{"formula": "non-crystalline InGaZnO4 formed by cooling at 3 kelvin per picosecond", "case": "Ga atom (neighbours O at 1.90, 1.91, 1.95 and 2.04 Å; H at 1.58 Å; nearest metal Ga at 2.81 Å; 1.58 Å from the defect) at interstitial H (charge -1; as H on metal; nearest metals Ga at 1.6 Å, Zn at 2.0 Å, Zn at 2.4 Å, Ga at 3.1 Å and Zn at 3.1 Å)", "xc": "r2SCAN", "remark": "such values missed their lab check; a learned potential made the glass; usually not the lowest form at this charge; the sign means little, as η is near 1", "⁷¹Ga quadrupole coupling C_Q (eQV_zz/h) [MHz]": -26.9, "η (EFG)": 0.94}